{"formula": "monoclinic CsCuPTeSe₂", "sg": "P2₁/c", "case": "temperature: 300", "xc": "Boltzmann equation in the hybrid HSE06", "average lattice thermal conductivity at 300 K (HSE06) [W/(m K)]": 0.25, "smallest eigenvalue of κ_lat (HSE06, phonon BTE, T = 300 K) [W/(m K)]": 0.13, "ratio of maximum to minimum directional lattice thermal conductivity at 300 K from the Boltzmann transport equation with HSE06": 3.63, "HSE06 mean relative line width of the phonon modes at 300 K from the Peierls-Boltzmann equation [%]": 7.40, "κ_C/(κ_P + κ_C) at 300 K (phonon BTE, HSE06) [%]": 39.00}
{"formula": "monoclinic TiGeO₄", "sg": "P2/c", "case": "temperature: 300", "xc": "Boltzmann equation in the hybrid HSE06", "average lattice thermal conductivity at 300 K (HSE06) [W/(m K)]": 10.1, "smallest eigenvalue of κ_lat (HSE06, phonon BTE, T = 300 K) [W/(m K)]": 7.98, "ratio of maximum to minimum directional lattice thermal conductivity at 300 K from the Boltzmann transport equation with HSE06": 1.55, "HSE06 mean relative line width of the phonon modes at 300 K from the Peierls-Boltzmann equation [%]": 2.06, "κ_C/(κ_P + κ_C) at 300 K (phonon BTE, HSE06) [%]": 6.59}
{"formula": "orthorhombic Be₂GeN₂", "sg": "Cmc2₁", "case": "temperature: 300", "xc": "Boltzmann equation in the hybrid HSE06", "average lattice thermal conductivity at 300 K (HSE06) [W/(m K)]": 57.3, "smallest eigenvalue of κ_lat (HSE06, phonon BTE, T = 300 K) [W/(m K)]": 34.49, "ratio of maximum to minimum directional lattice thermal conductivity at 300 K from the Boltzmann transport equation with HSE06": 2.45, "HSE06 mean relative line width of the phonon modes at 300 K from the Peierls-Boltzmann equation [%]": 0.40, "κ_C/(κ_P + κ_C) at 300 K (phonon BTE, HSE06) [%]": 0.00}
{"formula": "triclinic CoAl₅(BO₃)₆", "sg": "P1̄", "case": "temperature: 300", "xc": "Boltzmann equation in the hybrid HSE06", "average lattice thermal conductivity at 300 K (HSE06) [W/(m K)]": 33.2, "smallest eigenvalue of κ_lat (HSE06, phonon BTE, T = 300 K) [W/(m K)]": 30.01, "ratio of maximum to minimum directional lattice thermal conductivity at 300 K from the Boltzmann transport equation with HSE06": 1.17, "HSE06 mean relative line width of the phonon modes at 300 K from the Peierls-Boltzmann equation [%]": 0.56}
{"formula": "triclinic Sn₂GeRuS₄", "sg": "P1", "case": "temperature: 300", "xc": "Boltzmann equation in the hybrid HSE06", "average lattice thermal conductivity at 300 K (HSE06) [W/(m K)]": 10.0, "smallest eigenvalue of κ_lat (HSE06, phonon BTE, T = 300 K) [W/(m K)]": 8.69, "ratio of maximum to minimum directional lattice thermal conductivity at 300 K from the Boltzmann transport equation with HSE06": 1.27, "HSE06 mean relative line width of the phonon modes at 300 K from the Peierls-Boltzmann equation [%]": 0.70, "κ_C/(κ_P + κ_C) at 300 K (phonon BTE, HSE06) [%]": 0.00}
{"formula": "cubic BeCo₂O₄", "sg": "Fd3̄m", "case": "temperature: 300", "xc": "Boltzmann equation in the hybrid HSE06", "average lattice thermal conductivity at 300 K (HSE06) [W/(m K)]": 75.9, "smallest eigenvalue of κ_lat (HSE06, phonon BTE, T = 300 K) [W/(m K)]": 75.90, "ratio of maximum to minimum directional lattice thermal conductivity at 300 K from the Boltzmann transport equation with HSE06": 1.00, "HSE06 mean relative line width of the phonon modes at 300 K from the Peierls-Boltzmann equation [%]": 0.23, "κ_C/(κ_P + κ_C) at 300 K (phonon BTE, HSE06) [%]": 0.53}
{"formula": "orthorhombic Ba₂WO₅", "sg": "Pnma", "case": "temperature: 300", "xc": "Boltzmann equation in the hybrid HSE06", "average lattice thermal conductivity at 300 K (HSE06) [W/(m K)]": 1.33, "smallest eigenvalue of κ_lat (HSE06, phonon BTE, T = 300 K) [W/(m K)]": 0.90, "ratio of maximum to minimum directional lattice thermal conductivity at 300 K from the Boltzmann transport equation with HSE06": 2.34, "HSE06 average phonon linewidth-to-frequency ratio at 300 K [%]": 4.9, "κ_C/(κ_P + κ_C) at 300 K (phonon BTE, HSE06) [%]": 34.88}
{"formula": "hexagonal BeS (beryllium sulfide)", "sg": "P6₃mc", "case": "temperature: 300", "xc": "Boltzmann equation in the hybrid HSE06", "average lattice thermal conductivity at 300 K (HSE06) [W/(m K)]": 124.0, "smallest eigenvalue of κ_lat (HSE06, phonon BTE, T = 300 K) [W/(m K)]": 106.72, "ratio of maximum to minimum directional lattice thermal conductivity at 300 K from the Boltzmann transport equation with HSE06": 1.24, "HSE06 mean relative line width of the phonon modes at 300 K from the Peierls-Boltzmann equation [%]": 0.31, "κ_C/(κ_P + κ_C) at 300 K (phonon BTE, HSE06) [%]": 0.14}
{"formula": "orthorhombic RbVTeO₆", "sg": "Ima2", "case": "temperature: 300", "xc": "Boltzmann equation in the hybrid HSE06", "average lattice thermal conductivity at 300 K (HSE06) [W/(m K)]": 2, "smallest eigenvalue of κ_lat (HSE06, phonon BTE, T = 300 K) [W/(m K)]": 1.49, "ratio of maximum to minimum directional lattice thermal conductivity at 300 K from the Boltzmann transport equation with HSE06": 1.75, "HSE06 average phonon linewidth-to-frequency ratio at 300 K [%]": 3.4, "κ_C/(κ_P + κ_C) at 300 K (phonon BTE, HSE06) [%]": 26.08}
{"formula": "2H-LiTaS₂", "sg": "P6₃/mmc", "case": "temperature: 300", "xc": "Boltzmann equation in the hybrid HSE06", "average lattice thermal conductivity at 300 K (HSE06) [W/(m K)]": 13.2, "smallest eigenvalue of κ_lat (HSE06, phonon BTE, T = 300 K) [W/(m K)]": 2.26, "ratio of maximum to minimum directional lattice thermal conductivity at 300 K from the Boltzmann transport equation with HSE06": 8.27, "HSE06 mean relative line width of the phonon modes at 300 K from the Peierls-Boltzmann equation [%]": 1.50, "κ_C/(κ_P + κ_C) at 300 K (phonon BTE, HSE06) [%]": 1.00}
{"formula": "monoclinic Ca₂V₂O₇ (calcium pyrovanadate)", "sg": "C2/m", "case": "temperature: 300", "xc": "Boltzmann equation in the hybrid HSE06", "average lattice thermal conductivity at 300 K (HSE06) [W/(m K)]": 3.83, "smallest eigenvalue of κ_lat (HSE06, phonon BTE, T = 300 K) [W/(m K)]": 3.35, "ratio of maximum to minimum directional lattice thermal conductivity at 300 K from the Boltzmann transport equation with HSE06": 1.32, "HSE06 mean relative line width of the phonon modes at 300 K from the Peierls-Boltzmann equation [%]": 3.34, "κ_C/(κ_P + κ_C) at 300 K (phonon BTE, HSE06) [%]": 10.62}
{"formula": "monoclinic Lu₂MoO₆", "sg": "P2/c", "case": "temperature: 300", "xc": "Boltzmann equation in the hybrid HSE06", "average lattice thermal conductivity at 300 K (HSE06) [W/(m K)]": 3.72, "smallest eigenvalue of κ_lat (HSE06, phonon BTE, T = 300 K) [W/(m K)]": 3.21, "ratio of maximum to minimum directional lattice thermal conductivity at 300 K from the Boltzmann transport equation with HSE06": 1.38, "HSE06 average phonon linewidth-to-frequency ratio at 300 K [%]": 2.5, "κ_C/(κ_P + κ_C) at 300 K (phonon BTE, HSE06) [%]": 14.40}
{"formula": "CuPtO2", "sg": "Pmna", "case": "temperature: 300", "xc": "Boltzmann equation in the hybrid HSE06", "remark": "without scattering by spins", "average lattice thermal conductivity at 300 K (HSE06) [W/(m K)]": 66.7, "smallest eigenvalue of κ_lat (HSE06, phonon BTE, T = 300 K) [W/(m K)]": 56.61, "ratio of maximum to minimum directional lattice thermal conductivity at 300 K from the Boltzmann transport equation with HSE06": 1.27}
{"formula": "monoclinic Li₂BaMo₂O₈", "sg": "C2/c", "case": "temperature: 300", "xc": "Boltzmann equation in the hybrid HSE06", "average lattice thermal conductivity at 300 K (HSE06) [W/(m K)]": 1.73, "smallest eigenvalue of κ_lat (HSE06, phonon BTE, T = 300 K) [W/(m K)]": 1.47, "ratio of maximum to minimum directional lattice thermal conductivity at 300 K from the Boltzmann transport equation with HSE06": 1.46, "HSE06 mean relative line width of the phonon modes at 300 K from the Peierls-Boltzmann equation [%]": 3.34, "κ_C/(κ_P + κ_C) at 300 K (phonon BTE, HSE06) [%]": 16.51}
{"formula": "monoclinic La₄LuBiV₆O₂₄", "sg": "C2", "case": "temperature: 300", "xc": "Boltzmann equation in the hybrid HSE06", "average lattice thermal conductivity at 300 K (HSE06) [W/(m K)]": 1.49, "smallest eigenvalue of κ_lat (HSE06, phonon BTE, T = 300 K) [W/(m K)]": 1.29, "ratio of maximum to minimum directional lattice thermal conductivity at 300 K from the Boltzmann transport equation with HSE06": 1.39, "HSE06 average phonon linewidth-to-frequency ratio at 300 K [%]": 3.3}
{"formula": "tetragonal LaAcAl₂O₆", "sg": "P4/mmm", "case": "temperature: 300", "xc": "Boltzmann equation in the hybrid HSE06", "average lattice thermal conductivity at 300 K (HSE06) [W/(m K)]": 10.5, "smallest eigenvalue of κ_lat (HSE06, phonon BTE, T = 300 K) [W/(m K)]": 10.24, "ratio of maximum to minimum directional lattice thermal conductivity at 300 K from the Boltzmann transport equation with HSE06": 1.07, "HSE06 mean relative line width of the phonon modes at 300 K from the Peierls-Boltzmann equation [%]": 2.20, "κ_C/(κ_P + κ_C) at 300 K (phonon BTE, HSE06) [%]": 7.00}
{"formula": "tetragonal ZnBeS₂", "sg": "I4̄2d", "case": "temperature: 300", "xc": "Boltzmann equation in the hybrid HSE06", "average lattice thermal conductivity at 300 K (HSE06) [W/(m K)]": 21.2, "smallest eigenvalue of κ_lat (HSE06, phonon BTE, T = 300 K) [W/(m K)]": 20.92, "ratio of maximum to minimum directional lattice thermal conductivity at 300 K from the Boltzmann transport equation with HSE06": 1.02, "HSE06 mean relative line width of the phonon modes at 300 K from the Peierls-Boltzmann equation [%]": 0.64, "κ_C/(κ_P + κ_C) at 300 K (phonon BTE, HSE06) [%]": 0.58}
{"formula": "monoclinic LaSeS", "sg": "P2₁/c", "case": "temperature: 300", "xc": "Boltzmann equation in the hybrid HSE06", "remark": "k-mesh untested", "average lattice thermal conductivity at 300 K (HSE06) [W/(m K)]": 2.22, "smallest eigenvalue of κ_lat (HSE06, phonon BTE, T = 300 K) [W/(m K)]": 2.07, "ratio of maximum to minimum directional lattice thermal conductivity at 300 K from the Boltzmann transport equation with HSE06": 1.13}
{"formula": "rhombohedral AlCrF₆", "sg": "R3̄", "case": "temperature: 300", "xc": "Boltzmann equation in the hybrid HSE06", "remark": "without scattering by spins", "average lattice thermal conductivity at 300 K (HSE06) [W/(m K)]": 11.6, "smallest eigenvalue of κ_lat (HSE06, phonon BTE, T = 300 K) [W/(m K)]": 10.18, "ratio of maximum to minimum directional lattice thermal conductivity at 300 K from the Boltzmann transport equation with HSE06": 1.43}
{"formula": "MgGa2N2", "sg": "R-3m", "case": "temperature: 300", "xc": "Boltzmann equation in the hybrid HSE06", "average lattice thermal conductivity at 300 K (HSE06) [W/(m K)]": 22.9, "smallest eigenvalue of κ_lat (HSE06, phonon BTE, T = 300 K) [W/(m K)]": 22.76, "ratio of maximum to minimum directional lattice thermal conductivity at 300 K from the Boltzmann transport equation with HSE06": 1.01, "HSE06 mean relative line width of the phonon modes at 300 K from the Peierls-Boltzmann equation [%]": 1.37, "κ_C/(κ_P + κ_C) at 300 K (phonon BTE, HSE06) [%]": 0.75}
{"formula": "columbite-type magnesium metavanadate", "sg": "Pbcn", "case": "temperature: 300", "xc": "Boltzmann equation in the hybrid HSE06", "average lattice thermal conductivity at 300 K (HSE06) [W/(m K)]": 3.75, "smallest eigenvalue of κ_lat (HSE06, phonon BTE, T = 300 K) [W/(m K)]": 2.84, "ratio of maximum to minimum directional lattice thermal conductivity at 300 K from the Boltzmann transport equation with HSE06": 1.85, "HSE06 average phonon linewidth-to-frequency ratio at 300 K [%]": 2.7, "κ_C/(κ_P + κ_C) at 300 K (phonon BTE, HSE06) [%]": 22.19}
{"formula": "rhombohedral ZnAl₃ZrN₅", "sg": "R3m", "case": "temperature: 300", "xc": "Boltzmann equation in the hybrid HSE06", "average lattice thermal conductivity at 300 K (HSE06) [W/(m K)]": 28.8, "smallest eigenvalue of κ_lat (HSE06, phonon BTE, T = 300 K) [W/(m K)]": 10.06, "ratio of maximum to minimum directional lattice thermal conductivity at 300 K from the Boltzmann transport equation with HSE06": 3.79, "HSE06 mean relative line width of the phonon modes at 300 K from the Peierls-Boltzmann equation [%]": 1.14, "κ_C/(κ_P + κ_C) at 300 K (phonon BTE, HSE06) [%]": 0.73}
{"formula": "rhombohedral ZnCr(BO₃)₂", "sg": "R3̄", "case": "temperature: 300", "xc": "Boltzmann equation in the hybrid HSE06", "remark": "without scattering by spins", "average lattice thermal conductivity at 300 K (HSE06) [W/(m K)]": 6.9, "smallest eigenvalue of κ_lat (HSE06, phonon BTE, T = 300 K) [W/(m K)]": 5.62, "ratio of maximum to minimum directional lattice thermal conductivity at 300 K from the Boltzmann transport equation with HSE06": 1.35}
{"formula": "15R-zinc sulfide", "case": "temperature: 300", "xc": "Boltzmann equation in the hybrid HSE06", "average lattice thermal conductivity at 300 K (HSE06) [W/(m K)]": 29.9, "smallest eigenvalue of κ_lat (HSE06, phonon BTE, T = 300 K) [W/(m K)]": 29.64, "ratio of maximum to minimum directional lattice thermal conductivity at 300 K from the Boltzmann transport equation with HSE06": 1.01, "HSE06 mean relative line width of the phonon modes at 300 K from the Peierls-Boltzmann equation [%]": 1.91, "κ_C/(κ_P + κ_C) at 300 K (phonon BTE, HSE06) [%]": 0.65, "measured": "ZnS (F-43m): thermal conductivity = 27.2 W/(m K) (298 K, multispectral-grade CVD)"}
{"formula": "Mg4W3Mo3O16", "sg": "P3m1", "case": "temperature: 300", "xc": "Boltzmann equation in the hybrid HSE06", "average lattice thermal conductivity at 300 K (HSE06) [W/(m K)]": 16.3, "smallest eigenvalue of κ_lat (HSE06, phonon BTE, T = 300 K) [W/(m K)]": 8.20, "ratio of maximum to minimum directional lattice thermal conductivity at 300 K from the Boltzmann transport equation with HSE06": 2.48, "HSE06 mean relative line width of the phonon modes at 300 K from the Peierls-Boltzmann equation [%]": 0.72, "κ_C/(κ_P + κ_C) at 300 K (phonon BTE, HSE06) [%]": 1.91}
{"formula": "cubic Ni₆SiO₈", "sg": "Fm3̄m", "case": "temperature: 300", "xc": "Boltzmann equation in the hybrid HSE06", "remark": "without scattering by spins", "average lattice thermal conductivity at 300 K (HSE06) [W/(m K)]": 15.3, "smallest eigenvalue of κ_lat (HSE06, phonon BTE, T = 300 K) [W/(m K)]": 15.31, "ratio of maximum to minimum directional lattice thermal conductivity at 300 K from the Boltzmann transport equation with HSE06": 1.00}
{"formula": "tetragonal Mg₄VO₅", "sg": "I4/mmm", "case": "temperature: 300", "xc": "Boltzmann equation in the hybrid HSE06", "remark": "without scattering by spins", "average lattice thermal conductivity at 300 K (HSE06) [W/(m K)]": 30.5, "smallest eigenvalue of κ_lat (HSE06, phonon BTE, T = 300 K) [W/(m K)]": 22.73, "ratio of maximum to minimum directional lattice thermal conductivity at 300 K from the Boltzmann transport equation with HSE06": 1.51}
{"formula": "ilmenite-type MgGeO3", "sg": "R-3", "case": "temperature: 300", "xc": "Boltzmann equation in the hybrid HSE06", "average lattice thermal conductivity at 300 K (HSE06) [W/(m K)]": 16.3, "smallest eigenvalue of κ_lat (HSE06, phonon BTE, T = 300 K) [W/(m K)]": 13.89, "ratio of maximum to minimum directional lattice thermal conductivity at 300 K from the Boltzmann transport equation with HSE06": 1.26, "HSE06 mean relative line width of the phonon modes at 300 K from the Peierls-Boltzmann equation [%]": 1.21, "κ_C/(κ_P + κ_C) at 300 K (phonon BTE, HSE06) [%]": 2.30}
{"formula": "Cs6ZnTl6Ge6", "sg": "R-3", "case": "temperature: 300", "xc": "Boltzmann equation in the hybrid HSE06", "average lattice thermal conductivity at 300 K (HSE06) [W/(m K)]": 0.24, "smallest eigenvalue of κ_lat (HSE06, phonon BTE, T = 300 K) [W/(m K)]": 0.22, "ratio of maximum to minimum directional lattice thermal conductivity at 300 K from the Boltzmann transport equation with HSE06": 1.17, "HSE06 mean relative line width of the phonon modes at 300 K from the Peierls-Boltzmann equation [%]": 6.31, "κ_C/(κ_P + κ_C) at 300 K (phonon BTE, HSE06) [%]": 25.43}
{"formula": "trigonal CsNi₃ScHf₂Te₆", "sg": "P31m", "case": "temperature: 300", "xc": "Boltzmann equation in the hybrid HSE06", "average lattice thermal conductivity at 300 K (HSE06) [W/(m K)]": 1.35, "smallest eigenvalue of κ_lat (HSE06, phonon BTE, T = 300 K) [W/(m K)]": 0.17, "ratio of maximum to minimum directional lattice thermal conductivity at 300 K from the Boltzmann transport equation with HSE06": 11.47, "HSE06 mean relative line width of the phonon modes at 300 K from the Peierls-Boltzmann equation [%]": 1.93, "κ_C/(κ_P + κ_C) at 300 K (phonon BTE, HSE06) [%]": 6.27}
{"formula": "rhombohedral AlRhO₃", "sg": "R3m", "case": "temperature: 300", "xc": "Boltzmann equation in the hybrid HSE06", "average lattice thermal conductivity at 300 K (HSE06) [W/(m K)]": 94.5, "smallest eigenvalue of κ_lat (HSE06, phonon BTE, T = 300 K) [W/(m K)]": 47.36, "ratio of maximum to minimum directional lattice thermal conductivity at 300 K from the Boltzmann transport equation with HSE06": 2.49, "HSE06 mean relative line width of the phonon modes at 300 K from the Peierls-Boltzmann equation [%]": 0.45, "κ_C/(κ_P + κ_C) at 300 K (phonon BTE, HSE06) [%]": 0.23}
{"formula": "YTa3O6", "sg": "P-62m", "case": "temperature: 300", "xc": "Boltzmann equation in the hybrid HSE06", "average lattice thermal conductivity at 300 K (HSE06) [W/(m K)]": 37.8, "smallest eigenvalue of κ_lat (HSE06, phonon BTE, T = 300 K) [W/(m K)]": 13.87, "ratio of maximum to minimum directional lattice thermal conductivity at 300 K from the Boltzmann transport equation with HSE06": 3.59, "HSE06 mean relative line width of the phonon modes at 300 K from the Peierls-Boltzmann equation [%]": 0.42, "κ_C/(κ_P + κ_C) at 300 K (phonon BTE, HSE06) [%]": 0.43}